formula	space group	case	method	remark	result
tetragonal CeMnFeGe$_{2}$	I-4m2, No. 119	-	DFT (LDA)	doubtful: it includes the strain energy of another functional's geometry	formation energy -0.4 eV/atom
tetragonal PbGeTe$_{6}$	P4/mmm, No. 123	-	DFT (r2SCAN)	-	lattice constant a 6.316 Å; lattice constant c 6.369 Å; density 6.831 g/cm³; mean distance to the nearest neighbour 3.158 Å; shortest distance from Te to its first shell of neighbours 3.158 Å; longest distance from Te to its first shell of neighbours 3.185 Å
La4AsPTe2	Pmm2	-3% biaxial strain in the (001) plane, other dimensions held	DFT (r2SCAN)	-	mean distance to the nearest neighbour 2.980 Å; shortest distance from As to its first shell of neighbours 2.954 Å; longest distance from As to its first shell of neighbours 3.070 Å
hexagonal TiIrSi	P-62m, No. 189	-	MACE-MPA-0 (machine-learned potential)	-	volume 15 Å³/atom